Compound  Symmetry  Case  Theory  Result
hexagonal ReMoO6  No. 191  -  PBE  calculated E_gap 0.00 eV
MoFeNi2P2  Amm2  +1% biaxial strain in the (001) plane  PBEsol  density of states within about 0.4 eV of the Fermi energy 0.661 states/eV per atom; spin polarization near the Fermi level -30.63 %; largest on-site spin moment 1.897 μ_B; ΔE vs. the undeformed cell 2.210 meV atom⁻¹; average in-plane stress (tensile positive) 3.260 GPa
Ba2SnTiO6  Amm2  -  WC  calculated minimum direct band gap 2.554 eV
Nb2MoN3  P-6m2  -1.5% uniaxial strain along [1-100]  PBEsol  density of states within about 0.4 eV of the Fermi energy 0.355 states/eV per atom; ΔE vs. the undeformed cell 3.728 meV atom⁻¹; uniaxial stress σ (positive in tension) -7.663 GPa
monoclinic Al4P2AsSb  No. 8  -1.5% uniaxial strain along [010]  PBE+D3  harmonic average of the effective mass of holes over crystal directions 0.252 mₑ
trigonal Ge5Si3  No. 156  +1.5% biaxial strain in the (0001) plane, other dimensions held  LDA  frequency of the lowest Γ-point optical mode (negative values denote imaginary frequencies) 56.13 cm^-1
TaAl2  P6222  at 16 GPa  r²SCAN  density of states within about 0.2 eV of the Fermi energy 0.587 states/eV per atom
rhombohedral Mg2Zn3S4Se  No. 160  -  PBEsol  harmonic average of the effective mass of holes over crystal directions 0.399 mₑ
h-boron nitride  No. 194  -3% uniaxial strain along [1-100], other dimensions held  LDA  ΔE vs. the undeformed cell 24.17 meV atom⁻¹; uniaxial stress σ (positive in tension) -29.71 GPa
Co2Cr3O8  P63mc  -  PBE+U  largest on-site spin moment 2.680 μ_B
monoclinic Ga4Sb3Bi  No. 8  Cm order with 46% unlike pairs  PET-OMat-S+D3(BJ) (machine-learned potential)  compression modulus 47 GPa
orthorhombic Cu2InGaO4  No. 58  -1% biaxial strain in the (100) plane  PET-OMat-S+D3(BJ) (machine-learned potential)  atomic volume 12.3 Å³/atom